PBEsol gives Re substituting for Ta in L12 TaCo3 in Pm-3m (1 in 8) an electronic DOS in a window of about ±0.4 eV centered on the Fermi energy of 1.002 states/eV per atom.